Calculated properties

When ordered Hf0.5Zr0.5O2 in P-4m2 is calculated with r2SCAN, the K/μ is 3.08, the speed of sound (longitudinal) is 5.82 km/s, the S-wave velocity VS is 2.77 km/s, the Debye-averaged speed of sound is 3.12 km/s, the Debye temperature (ΘD) is 415 K and the κ_min is 1.3 W/m·K.

When La2RhIrGe2 in Pmc21 is calculated with r2SCAN (remark: metallic, and in good metals electrons carry most of the heat), the K/μ is 3.11, the speed of sound (longitudinal) is 4.00 km/s, the S-wave velocity VS is 1.90 km/s, the Debye-averaged speed of sound is 2.13 km/s, the Debye temperature (ΘD) is 231 K and the κ_min is 0.57 W/m·K.

We ran r2SCAN+rVV10 on C9H12BIO5 in P-1 and found that its K/μ is 2.33, its speed of sound (longitudinal) is 3.42 km/s, its S-wave velocity VS is 1.79 km/s, its Debye-averaged speed of sound is 2.00 km/s, its Debye temperature (ΘD) is 278 K and its κ_min is 0.85 W/m·K.

When SrB2Se4 in Cc is calculated with r2SCAN, the K/μ is 1.94, the speed of sound (longitudinal) is 3.51 km/s, the S-wave velocity VS is 1.94 km/s, the Debye-averaged speed of sound is 2.16 km/s, the Debye temperature (ΘD) is 224 K and the κ_min is 0.50 W/m·K.

When K2CeMnO4 in P2/m is calculated with r2SCAN+U, the K/μ is 2.12, the speed of sound (longitudinal) is 5.50 km/s, the S-wave velocity VS is 2.96 km/s, the Debye-averaged speed of sound is 3.30 km/s, the Debye temperature (ΘD) is 394 K and the κ_min is 1.0 W/m·K.

When antiperovskite Pr3InN in Pm-3m is calculated with r2SCAN+rVV10 (remark: metallic, and in good metals electrons carry most of the heat), the K/μ is 1.44, the speed of sound (longitudinal) is 4.68 km/s, the S-wave velocity VS is 2.81 km/s, the Debye-averaged speed of sound is 3.10 km/s, the Debye temperature (ΘD) is 312 K and the κ_min is 0.65 W/m·K.

When CaYb2O4 in Pnma is calculated with r2SCAN, the K/μ is 1.68, the speed of sound (longitudinal) is 5.15 km/s, the S-wave velocity VS is 2.97 km/s, the Debye-averaged speed of sound is 3.29 km/s, the Debye temperature (ΘD) is 415 K and the κ_min is 1.1 W/m·K.

We ran r2SCAN+rVV10 on La4FeBi2 in I4/mmm (remark: metallic, and in good metals electrons carry most of the heat) and found that its K/μ is 1.89, its speed of sound (longitudinal) is 3.45 km/s, its S-wave velocity VS is 1.92 km/s, its Debye-averaged speed of sound is 2.14 km/s, its Debye temperature (ΘD) is 202 K and its κ_min is 0.41 W/m·K.

When Rb4P21I in Cmcm is calculated with r2SCAN+rVV10, the K/μ is 1.59, the speed of sound (longitudinal) is 3.77 km/s, the S-wave velocity VS is 2.20 km/s, the Debye-averaged speed of sound is 2.44 km/s, the Debye temperature (ΘD) is 241 K and the κ_min is 0.50 W/m·K.

We ran r2SCAN on Ni2PtSb6 in P-31m (remark: metallic, and in good metals electrons carry most of the heat) and found that its K/μ is 1.53, its speed of sound (longitudinal) is 4.65 km/s, its S-wave velocity VS is 2.75 km/s, its Debye-averaged speed of sound is 3.05 km/s, its Debye temperature (ΘD) is 324 K and its κ_min is 0.72 W/m·K.

We ran r2SCAN on Mg6AuGa2 in P-62m (remark: metallic, and in good metals electrons carry most of the heat) and found that its K/μ is 1.86, its speed of sound (longitudinal) is 4.58 km/s, its S-wave velocity VS is 2.57 km/s, its Debye-averaged speed of sound is 2.86 km/s, its Debye temperature (ΘD) is 316 K and its κ_min is 0.74 W/m·K.

We ran r2SCAN on La2MgIr4As3 in P-4m2 (remark: metallic, and in good metals electrons carry most of the heat) and found that its K/μ is 2.56, its speed of sound (longitudinal) is 4.44 km/s, its S-wave velocity VS is 2.25 km/s, its Debye-averaged speed of sound is 2.52 km/s, its Debye temperature (ΘD) is 283 K and its κ_min is 0.70 W/m·K.

When In2CrZr2Se6 in C2/m is calculated with r2SCAN+rVV10, the K/μ is 2.04, the speed of sound (longitudinal) is 3.29 km/s, the S-wave velocity VS is 1.79 km/s, the Debye-averaged speed of sound is 2.00 km/s, the Debye temperature (ΘD) is 201 K and the κ_min is 0.44 W/m·K.

When Y2B4C in Immm is calculated with r2SCAN (remark: metallic, and in good metals electrons carry most of the heat), the K/μ is 1.25, the speed of sound (longitudinal) is 8.49 km/s, the S-wave velocity VS is 5.29 km/s, the Debye-averaged speed of sound is 5.83 km/s, the Debye temperature (ΘD) is 765 K and the κ_min is 2.1 W/m·K.

When Ta3W in R-3m is calculated with r2SCAN (remark: metallic, and in good metals electrons carry most of the heat), the K/μ is 3.25, the speed of sound (longitudinal) is 4.31 km/s, the S-wave velocity VS is 2.01 km/s, the Debye-averaged speed of sound is 2.27 km/s, the Debye temperature (ΘD) is 261 K and the κ_min is 0.69 W/m·K.

When Y6MgAl3 in P21/m is calculated with r2SCAN (remark: metallic, and in good metals electrons carry most of the heat), the K/μ is 2.13, the speed of sound (longitudinal) is 4.52 km/s, the S-wave velocity VS is 2.43 km/s, the Debye-averaged speed of sound is 2.71 km/s, the Debye temperature (ΘD) is 272 K and the κ_min is 0.59 W/m·K.

When Cs(NH3)OH in P21/c is calculated with r2SCAN+rVV10, the K/μ is 1.97, the speed of sound (longitudinal) is 3.43 km/s, the S-wave velocity VS is 1.89 km/s, the Debye-averaged speed of sound is 2.10 km/s, the Debye temperature (ΘD) is 279 K and the κ_min is 0.80 W/m·K.

We ran r2SCAN on TiCoNiGe in I-4m2 (remark: metallic, and in good metals electrons carry most of the heat) and found that its K/μ is 2.45, its speed of sound (longitudinal) is 5.99 km/s, its S-wave velocity VS is 3.08 km/s, its Debye-averaged speed of sound is 3.45 km/s, its Debye temperature (ΘD) is 444 K and its κ_min is 1.3 W/m·K.

We ran r2SCAN on Zr3NiIrAuAl3 in P-6 (remark: metallic, and in good metals electrons carry most of the heat) and found that its K/μ is 2.01, its speed of sound (longitudinal) is 5.47 km/s, its S-wave velocity VS is 2.99 km/s, its Debye-averaged speed of sound is 3.34 km/s, its Debye temperature (ΘD) is 384 K and its κ_min is 0.95 W/m·K.

We ran r2SCAN+rVV10 on CsZnInCl4 in P21/m and found that its K/μ is 2.84, its speed of sound (longitudinal) is 2.62 km/s, its S-wave velocity VS is 1.28 km/s, its Debye-averaged speed of sound is 1.44 km/s, its Debye temperature (ΘD) is 139 K and its κ_min is 0.30 W/m·K.

We ran r2SCAN on Ca3(SeO4)(TeO3)2 in P21 and found that its K/μ is 2.54, its speed of sound (longitudinal) is 4.18 km/s, its S-wave velocity VS is 2.12 km/s, its Debye-averaged speed of sound is 2.38 km/s, its Debye temperature (ΘD) is 283 K and its κ_min is 0.75 W/m·K.

We ran r2SCAN+rVV10 on C5H10ErNO8 in P21 and found that its K/μ is 2.60, its speed of sound (longitudinal) is 4.78 km/s, its S-wave velocity VS is 2.41 km/s, its Debye-averaged speed of sound is 2.70 km/s, its Debye temperature (ΘD) is 390 K and its κ_min is 1.3 W/m·K.

When Fe3Rh4 in I4/mmm is calculated with r2SCAN (remark: metallic, and in good metals electrons carry most of the heat), the K/μ is 2.37, the speed of sound (longitudinal) is 5.70 km/s, the S-wave velocity VS is 2.96 km/s, the Debye-averaged speed of sound is 3.32 km/s, the Debye temperature (ΘD) is 415 K and the κ_min is 1.1 W/m·K.

When MnAg2Au in I4/mmm is calculated with r2SCAN (remark: metallic, and in good metals electrons carry most of the heat), the K/μ is 3.24, the speed of sound (longitudinal) is 3.73 km/s, the S-wave velocity VS is 1.74 km/s, the Debye-averaged speed of sound is 1.96 km/s, the Debye temperature (ΘD) is 228 K and the κ_min is 0.61 W/m·K.